{"compound": "ordered HfS0.25Se1.75", "space_group": "Pm", "system": "neutral Se monovacancy (site 3 of 7), supercell of 24 atoms", "method": "r2SCAN+D3(BJ)", "remark": "doubtful: the moment doesn't fit the electron count, so bands are partly filled on this k-mesh", "M_tot per cell [μB]": 1.7, "maximum site-projected spin moment [μB]": 0.211}
{"compound": "Al3PtCo2(1 0 1) surface", "space_group": "P4/mmm", "system": "slab thickness = 10.7 Å", "method": "MACE-MPA-0 (machine-learned potential)", "surface formation energy [J/m^2]": 2.15}
{"compound": "orthorhombic perovskite yttrium orthoscandate(0 0 1) surface", "system": "slab thickness = 10.8 Å", "method": "r2SCAN+D3(BJ)", "electron affinity χ [eV]": 1.78}
{"compound": "ordered WS1.5Se0.5", "space_group": "P21/m", "system": "2D sheet, thickness of 2 layers", "method": "HSE06@PBE", "computed energy band gap [eV]": 1.80}
{"compound": "ScSbS3", "space_group": "C2/m", "method": "HSE06+D3(BJ)", "conduction-band effective mass [m_e]": 0.63}
{"compound": "Cr2CoSe4(1 1 0) surface", "space_group": "C2/m", "system": "slab thickness = 10.2 Å", "method": "HISS", "total magnetic moment per atom [μB per atom]": 1.00}
{"compound": "dimagnesium silicate (Mg2SiO4)", "space_group": "Fddd", "method": "HSEsol", "computed largest energy gap near the Fermi level [eV]": 5.876, "computed highest occupied to lowest unoccupied eigenvalue gap [eV]": 5.876, "measured": "Mg2SiO4 (forsterite, Pnma): band gap 8.8 eV (298 K, approximate value)"}
{"compound": "SrV3O8", "space_group": "C2/m", "system": "(100) surface, 8.6 Å film", "method": "SOGGA", "remark": "doubtful: it includes the strain energy of another functional's geometry", "surface formation energy [J/m^2]": 1.10}
{"compound": "CuSbSnS4", "space_group": "Imma", "system": "neutral native Cu interstitial, supercell of 28 atoms", "method": "DFT (r2SCAN)", "electronic DOS in a window of about ±0.4 eV centered on the Fermi energy [states/eV per atom]": 0.185}
{"compound": "Ni3Ge", "space_group": "I4/mmm", "method": "hybrid DFT (HSE06)", "electronic DOS in a window of about ±0.2 eV centered on the Fermi energy [states/eV per atom]": 0.352, "avg. Fermi velocity vF [10⁵ m/s]": 6.750}
{"compound": "Co2MnGe", "space_group": "P4/mmm", "method": "DFT-PBEsol", "lattice parameter a [Å]": 3.898, "cell length c [Å]": 2.997}
{"compound": "barium nickel trioxide (BaNiO3)", "space_group": "P63mc", "system": "Ta-on-Ba substitution, 1 out of 6", "method": "DFT-PBEsol", "average nearest-neighbor distance at the 18-coordinate dopant site [Å]": 3.007, "volume change per atom [%]": 8.194}